compound; symmetry; case; functional; remark; result
monoclinic hafnium oxide; -; ruthenium in an interstitial position, charge -1, spin 1/2, about C1 symmetry, nucleus: O with 4 Hf at 2.18 to 2.32 Å and 1 Ru at 2.28 Å, 2.28 Å from the atom with the most spin; hybrid DFT (HSE06); this charge is never the stable one; "¹⁷O A_iso -75.7 MHz; oxygen-17 anisotropic hyperfine constant b, defined by A∥ = a + 2b -11.6 MHz; ¹⁷O NQCC -1.63 MHz; electric field gradient asymmetry parameter 0.36; Voronoi atomic spin population ρ 0.078 electrons; s-projected spin magnetization within the atom's PAW sphere 0.009 electrons"
alpha-quartz silica; P3₂21, trigonal; carbon on the oxygen site paired with germanium on the silicon site, charge -1, spin 1/2, about C1 symmetry, nucleus: O with 2 Si at 1.59 to 1.63 Å, 2.76 Å from the atom with the most spin; DD-PBE0 on HSE06 geometries; -; "¹⁷O A_iso -6.28 MHz; oxygen-17 anisotropic hyperfine constant b, defined by A∥ = a + 2b -1.24 MHz; ¹⁷O NQCC -5.24 MHz; Voronoi atomic spin population ρ 0.007 electrons"